1. the reaction Ru(dmbd)(CO)3* → Ru(dmbd)(CO)2* + CO* on Ru(0001) precovered with 3.8 CO per nm², 1.59 nm² cell, dmbd: 2,3-dimethylbutadiene: harmonic transition-state theory on r2SCAN+rVV10//rev-vdW-DF2 (remark: the same calculation in rev-vdW-DF2 missed its lab check on clean surfaces' barriers; a ligand is bound by another atom than usual; an adsorbed state may be short-lived; may be too fast, as any rise to the separated fragments isn't counted) log₁₀ of the forward rate constant k$_f$ (s⁻¹) at 200 °C 8.0, log₁₀ of the forward rate constant k$_f$ (s⁻¹) at 300 °C 8.9, log₁₀ of the forward rate constant k$_f$ (s⁻¹) at 400 °C 9.5
2. decomposition of surface-bound NH$_3$ to surface-bound NH$_2$ and H on Mo(321) with 7.2 coadsorbed Cl atoms per nm², cell cross-section 1.11 nm^2: harmonic transition-state theory on RPBE//rev-vdW-DF2 log₁₀ of the forward rate constant k$_f$ (s⁻¹) at 200 °C 1.5, log₁₀ of the forward rate constant k$_f$ (s⁻¹) at 300 °C 3.4, log₁₀ of the forward rate constant k$_f$ (s⁻¹) at 400 °C 4.8, log10 of the backward rate constant in site⁻¹ s⁻¹ at 300 °C and unit coverages -0.4
3. CH$_3$CH$_2$I* → CH$_2$CH$_2$I* + H* step on the (111) facet of Ir precovered with 1.9 hfac per nm², 1.61 nm² cell, hfac: hexafluoroacetylacetonate: harmonic transition-state theory on r2SCAN+rVV10//rev-vdW-DF2 (remark: the same calculation in rev-vdW-DF2 missed its lab check on clean surfaces' barriers) log₁₀ of the forward rate constant k$_f$ (s⁻¹) at 200 °C 4.4, log₁₀ of the forward rate constant k$_f$ (s⁻¹) at 300 °C 5.8, log₁₀ of the forward rate constant k$_f$ (s⁻¹) at 400 °C 6.7, log10 of the backward rate constant in site⁻¹ s⁻¹ at 300 °C and unit coverages 5.7
4. elementary step P(CH$_3$)$_2$* → PCH$_3$* + CH$_3$* over Al/Cu-terminated η2-CuAl(001) with lattice axes ordered b < c < a: harmonic transition-state theory on rev-vdW-DF2 (remark: this method missed its lab check on barriers) log₁₀ of the forward rate constant k$_f$ (s⁻¹) at 200 °C -5.1, log₁₀ of the forward rate constant k$_f$ (s⁻¹) at 300 °C -1.9, log₁₀ of the forward rate constant k$_f$ (s⁻¹) at 400 °C 0.4, log10 of the backward rate constant in site⁻¹ s⁻¹ at 300 °C and unit coverages -4.7